AlN, H interstitial neighboring Al-site Y, charge 0, spin 1/2, about Cs symmetry, nucleus: N with 3 Al at 1.87 Å and 1 Y at 2.22 Å, 2.28 Å from the atom with the most spin by r²SCAN on HSE06 geometries (remark: this charge is never the stable one; in a test radical the isotropic part was over 25% off the all-electron value) → isotropic ¹⁴N hfcc 6.70 MHz, ¹⁴N dipolar HFCC A_dip (A∥ = A_iso + 2A_dip) 2.44 MHz
beta-Si₃N₄ (P6₃/m), Si-site Ti neighboring Si-site C, charge +1, spin 1/2, about C1 symmetry, nucleus: N with 2 Si at 1.72 Å, with the most spin by r²SCAN on HSE06 geometries (remark: in a test radical the isotropic part was over 25% off the all-electron value) → isotropic ¹⁴N hfcc 46.8 MHz, ¹⁴N dipolar HFCC A_dip (A∥ = A_iso + 2A_dip) 36.5 MHz
h-BN, H interstitial neighboring N-site O, at the measured lattice, charge +1, spin 1/2, about Cs symmetry, nucleus: N with 3 B at 1.44 to 1.46 Å, 2.16 Å from the atom with the most spin, mean of 2 alike by HSE06 → isotropic ¹⁴N hfcc 12.4 MHz, ¹⁴N dipolar HFCC A_dip (A∥ = A_iso + 2A_dip) 7.74 MHz, ¹⁴N quadrupole coupling constant e²qQ/h 0.74 MHz, asymmetry parameter η 0.58, Voronoi atomic spin population ρ 0.138 electrons, s-orbital spin population in the atom's PAW sphere 0.006 electrons
GaN, Ga-site vacancy neighboring Ga-site Sn, charge +1, spin 3/2, about Cs symmetry, nucleus: N with 3 Ga at 1.93 to 1.95 Å, 3.63 Å from the atom with the most spin by HSE06 (remark: the ground state is unsure) → isotropic ¹⁴N hfcc 11.8 MHz, ¹⁴N dipolar HFCC A_dip (A∥ = A_iso + 2A_dip) 12.9 MHz, ¹⁴N quadrupole coupling constant e²qQ/h 4.25 MHz, asymmetry parameter η 0.01, Voronoi atomic spin population ρ 0.857 electrons, s-orbital spin population in the atom's PAW sphere 0.023 electrons